Crystal  Symmetry  System  Theory  Result
Ca2ScBiO6  P21/c  (010) surface, 5.8 Å film  MS1  calculated smallest direct gap 2.014 eV
Hf5S3Se5Te2  P3m1  neutral Se interstitial, 45-atom cell  r2SCAN+D3(BJ)  largest shift of a host atom 2.379 Å